{"formula": "Co4FeZr", "sg": "#216", "case": "biaxial ε∥ = -1.2%, (001) plane", "xc": "DFT (r2SCAN)", "magnetic moment [μB/atom]": 1.44}